| compound | symmetry | theory | result |
|---|---|---|---|
| BeHg$_2$Te$_3$ | Cmc2$_1$ | r2SCAN+rVV10 | Hg root mean square displacement (1D RMSD) at 298 K 0.174 angstrom; Be root mean square displacement (1D RMSD) at 298 K 0.124 angstrom; Te root mean square displacement (1D RMSD) at 298 K 0.124 angstrom |
| Mg4Se3S | Pm-3m | r2SCAN | Mg root mean square displacement (1D RMSD) at 298 K 0.109 angstrom; Se root mean square displacement (1D RMSD) at 298 K 0.084 angstrom; S root mean square displacement (1D RMSD) at 298 K 0.092 angstrom |
| Zn3Al2SeS5 | R3 | r2SCAN | Zn root mean square displacement (1D RMSD) at 298 K 0.109 angstrom; Al root mean square displacement (1D RMSD) at 298 K 0.096 angstrom; Se root mean square displacement (1D RMSD) at 298 K 0.101 angstrom; S root mean square displacement (1D RMSD) at 298 K 0.097 angstrom |
| In$_2$SiSeS$_2$ | P$\bar{1}$ | r2SCAN+rVV10 | In root mean square displacement (1D RMSD) at 298 K 0.240 angstrom; Si root mean square displacement (1D RMSD) at 298 K 0.135 angstrom; Se root mean square displacement (1D RMSD) at 298 K 0.160 angstrom; S root mean square displacement (1D RMSD) at 298 K 0.159 angstrom |
| ZnSrOSe | P6$_3$mc | r2SCAN | Sr root mean square displacement (1D RMSD) at 298 K 0.099 angstrom; Zn root mean square displacement (1D RMSD) at 298 K 0.106 angstrom; O root mean square displacement (1D RMSD) at 298 K 0.099 angstrom; Se root mean square displacement (1D RMSD) at 298 K 0.094 angstrom |
| NbLi$_2$O$_3$ | C2/m | r2SCAN | Li root mean square displacement (1D RMSD) at 298 K 0.142 angstrom; Nb root mean square displacement (1D RMSD) at 298 K 0.061 angstrom; O root mean square displacement (1D RMSD) at 298 K 0.078 angstrom |
| Cr$_2$ZnSe$_2$S$_2$ | F$\bar{4}$3m | r2SCAN | Zn root mean square displacement (1D RMSD) at 298 K 0.092 angstrom; Cr root mean square displacement (1D RMSD) at 298 K 0.077 angstrom; Se root mean square displacement (1D RMSD) at 298 K 0.079 angstrom; S root mean square displacement (1D RMSD) at 298 K 0.080 angstrom |
| CdCs$_4$Sb$_2$Cl$_{12}$ | R$\bar{3}$m | r2SCAN+rVV10 | Cs root mean square displacement (1D RMSD) at 298 K 0.184 angstrom; Cd root mean square displacement (1D RMSD) at 298 K 0.125 angstrom; Sb root mean square displacement (1D RMSD) at 298 K 0.130 angstrom; Cl root mean square displacement (1D RMSD) at 298 K 0.193 angstrom |
| NaSi$_2$N$_3$ | Cmc2$_1$ | r2SCAN | Na root mean square displacement (1D RMSD) at 298 K 0.091 angstrom; Si root mean square displacement (1D RMSD) at 298 K 0.051 angstrom; N root mean square displacement (1D RMSD) at 298 K 0.064 angstrom |
| RhSrTeO$_6$ | P$\bar{3}$1c | r2SCAN | Sr root mean square displacement (1D RMSD) at 298 K 0.088 angstrom; Rh root mean square displacement (1D RMSD) at 298 K 0.067 angstrom; Te root mean square displacement (1D RMSD) at 298 K 0.067 angstrom; O root mean square displacement (1D RMSD) at 298 K 0.091 angstrom |
| wurtzite BAs | - | r2SCAN | B root mean square displacement (1D RMSD) at 298 K 0.064 angstrom; As root mean square displacement (1D RMSD) at 298 K 0.053 angstrom |
| NH$_3$ | P2$_1$3 | r2SCAN+rVV10 | N root mean square displacement (1D RMSD) at 298 K 0.186 angstrom; H root mean square displacement (1D RMSD) at 298 K 0.245 angstrom |